* Ga2O3 in the amorphous phase, O atom (of a hydroxyl; neighbours Ga at 1.86 Å (which has 4 O), Ga at 1.97 Å (5 O); H at 0.968 Å; 0.97 Å from the defect) at interstitial H (charge -1; as a hydroxyl; nearest metals Ga at 2.4 Å, Ga at 2.4 Å, Ga at 2.9 Å, Ga at 3.3 Å and Ga at 3.4 Å): r2SCAN ΔSCF (remark: a learned potential made the glass; metals trap two of the electrons; includes a lasting rearrangement of the glass; without the cell's charged background, about 0.2 eV higher per unit of positive charge) ΔE_B(O 1s) with respect to the pristine-film O average 1.79 eV
* intergranular diffusion of Ni along the Σ5 (310)[001] symmetrical tilt boundary in fcc Rh: r2SCAN (remark: this method missed its lab check; may depend on the cell's width) [1-30] diffusion activation energy, migration plus any defect formation 1.53 eV, minimum activation energy over directions, referenced to bulk diffusion -2.01 eV, ΔQ + E_seg for the direction of lowest activation energy, with ΔQ = Q_gb − Q_bulk -2.16 eV
* monoclinic ZrO2 in P21/c, Mo on Zr's site, charge -1, spin 3/2, about C1 symmetry, nucleus: O with 2 Zr at 2.04 to 2.08 Å and 1 Mo at 2.06 Å, 2.06 Å from the atom with the most spin: PBEsol on HSE06 geometries (remark: the sign means little, as η is near 1) nuclear quadrupole coupling constant of ¹⁷O -1.48 MHz
* the first transition state in the aqueous cleavage of the Si-C bond of Si(OH)2-CH2 in the ring Si(OH)2CH2(SiH2CH2)2 (a cluster model of SiC or SiCO) by HF, 3 further explicit waters, etchant at 1 mol/L, associative path; at this point: Si-F forms and 2 H transfers: ωB97M-V/SMD//B3LYP-D4 Wiberg bond index (WBI) for the Si-C bond to the departing group 0.79, intrinsic atomic orbital partial charge on the central silicon atom 1.69 e, q_IAO(leaving C) -1.10 e, forming-bond Si–F Wiberg index 0.18
* octafluorocyclobutane adsorbed on Si(111), with one CH3 on each top Si atom, intact molecule, surface coverage 0.87 nm^-2: r2SCAN+rVV10 shortest nonbonded F···H distance between adsorbate F and surface H 2.65 Å
* Na/In co-doped zinc-blende ZnO (8.33% Na and 8.33% In, as fractions of cation sites), no applied stress, one SQS realization with cell contents Zn40Na4In4O48: HSE06 on r2SCAN+rVV10 geometries (remark: this method missed its lab check) theoretical band-gap energy (counting any defect levels) 1.93 eV
* Mo(C6H6) adsorbed on Mo(321) with an O precoverage of 16.2 nm⁻², A = 1.11 nm²: rev-vdW-DF2 (remark: an adsorbed state may be short-lived) shortest adsorbate-surface Mo-Mo bond length 2.73 Å, length of the longest Mo-C bond within the adsorbed species 2.35 Å, longest C–C bond in the adsorbed species 1.45 Å
* MgO with a hydroxylated (111) face carrying bridging OH at an areal density of 13.1 nm⁻², O atom (bonded to Mo; accepting an H bond from O; one of 2 alike) of intact adsorbed MoO2Cl2, adsorption density 1.09 nm⁻²: PBEsol ΔSCF on r2SCAN+rVV10 geometries (remark: its lab check passed, but had no case like this; a bond of the surface opens; less sure, as electrons probably drifted into a level that the hole pulls down) O 1s core ionization energy (relative to the vacuum level of the surface with no adsorbate, calibrated using one experimental peak) 534.33 eV, O 1s chemical shift referenced to the substrate's own O 1s line 1.97 eV
* gaseous BMe2(tBu), name: (tert-butyl)dimethylborane: ωB97M-V//ωB97X-D3(BJ) energy change on structural relaxation of the cation after vertical ionization -0.94 eV
* one Mo atom on free-standing pristine monolayer 1T-SnS2: HSE06+rVV10 on r2SCAN+rVV10 geometries (remark: not checked against measurements; assumes that the spin changes freely; a lower state that displaces an atom of the sheet isn't counted) out-of-plane migration barrier through the layer, starting at the deepest site 1.86 eV
* HfZrO4 in Pc, Sc on Hf's site next to a vacancy of O, polar orthorhombic phase, Hf and Zr in alternate (001) planes, charge +2, spin 1/2, on the O site with 2 Hf and 1 Zr at a mean 2.11 Å, about C1 symmetry, nucleus: O with 1 Hf at 2.06 Å, 1 Sc at 2.10 Å and 1 Zr at 2.20 Å, 2.72 Å from the atom with the most spin: HSE06 isotropic hyperfine interaction with the oxygen-17 nucleus -4.20 MHz, uniaxial hyperfine constant b of the oxygen-17 nucleus (A∥ = a + 2b) -4.45 MHz, ∫(ρ↑ − ρ↓) dV over the atom's Voronoi cell 0.023 electrons, site-projected net spin of s character (PAW sphere) 0.001 electrons, atomic p spin population ρ_p (PAW sphere) 0.022 electrons
* acetic acid adsorbed on AlN(0001), with three F for every four top Al atoms, intact molecule, surface coverage 1.00 nm^-2: r2SCAN+rVV10 (remark: not checked against measurements; the slab has an unscreened polarization field; a bond of the surface opens) E_ads (negative for stable adsorption) -3.15 eV